First-principles data

Ir4Al, (100)-oriented film, film thickness ~9 Å, {310}-oriented with respect to the parent cubic axes by PBEsol+SOC -> near-Fermi-level density of states (DOS, window half-width ≈ 0.2 eV) 0.926 states/eV per atom
Bi3SeS3(010) surface [P21/m, No. 11], film thickness 3.8 Å by HSEsol (remark: doubtful) -> near-Fermi-level density of states (DOS, window half-width ≈ 0.2 eV) 0.255 states/eV per atom
RhCo5Ni2(100) surface [Pmmn, No. 59], film thickness 8.1 Å by r2SCAN -> near-Fermi-level density of states (DOS, window half-width ≈ 0.2 eV) 0.796 states/eV per atom, spin polarisation near the Fermi level -69.48 %, largest on-site spin moment 2.004 Bohr magnetons
ordered CoGa0.5Al0.5, (110)-oriented film, ~8 Å thick by r2SCAN -> near-Fermi-level density of states (DOS, window half-width ≈ 0.2 eV) 0.634 states/eV per atom
MoRh4Pt4 [I4/mmm, No. 139] by LDA -> near-Fermi-level density of states (DOS, window half-width ≈ 0.2 eV) 0.991 states/eV per atom
Sc5Au4In(110) surface [P4/mmm, No. 123], film thickness 9.5 Å by HISS -> near-Fermi-level density of states (DOS, window half-width ≈ 0.2 eV) 0.572 states/eV per atom
Zr8Au(001) surface [I4/mmm, No. 139], film thickness 4.2 Å by HSE06 (remark: doubtful) -> near-Fermi-level density of states (DOS, window half-width ≈ 0.2 eV) 0.556 states/eV per atom
Co3Ni [R-3m], (11-20) surface, 6.1 Å film by PBEsol -> near-Fermi-level density of states (DOS, window half-width ≈ 0.2 eV) 1.212 states/eV per atom, spin polarisation near the Fermi level -68.87 %, largest on-site spin moment 1.902 Bohr magnetons
ScZrSi [P4/nmm] by WC -> near-Fermi-level density of states (DOS, window half-width ≈ 0.2 eV) 0.777 states/eV per atom
La5Au [P4/mmm], (110) surface, 5.3 Å film by r2SCAN -> near-Fermi-level density of states (DOS, window half-width ≈ 0.2 eV) 1.603 states/eV per atom
BaPdGe3, (100)-oriented film, around 9 angstroms thick, outermost palladium swapped out for nickel by PBEsol (remark: doubtful) -> near-Fermi-level density of states (DOS, window half-width ≈ 0.2 eV) 0.470 states/eV per atom
La3Rh2AgIn3 [P-62m] by SG4 -> near-Fermi-level density of states (DOS, window half-width ≈ 0.2 eV) 0.720 states/eV per atom
Ca3Pd2As4(110) surface [C2/m, No. 12], film thickness 8.1 Å by optB88-vdW -> near-Fermi-level density of states (DOS, window half-width ≈ 0.2 eV) 0.380 states/eV per atom
YPo(001) surface [Fm-3m, No. 225], film thickness 15.6 Å by HSE06 -> near-Fermi-level density of states (DOS, window half-width ≈ 0.2 eV) 0.341 states/eV per atom
MgScIr2Ga2(11-20) surface [P-3m1, No. 164], film thickness 8.7 Å by HSE12 (remark: doubtful) -> near-Fermi-level density of states (DOS, window half-width ≈ 0.2 eV) 0.290 states/eV per atom
Mg2Rh3Ge2 [R-3m, No. 166] by HSE06 -> near-Fermi-level density of states (DOS, window half-width ≈ 0.2 eV) 0.389 states/eV per atom